Simulation summary

RPBE//rev-vdW-DF2 run on the reaction CHCCHCC* → CCCHCC* + H* on Sc/Si-terminated ScSi(010) (axes c < a < b) finished: activation barrier from the adsorbed reactant = 0.96 eV
optB88-vdW//rev-vdW-DF2 run on the reaction SiHCH3* → CH3* + SiH* on Si-terminated TaSi2(10-12) (remark: the same calculation in rev-vdW-DF2 missed its lab check; the surface itself rearranges) finished: activation barrier from the adsorbed reactant = 1.36 eV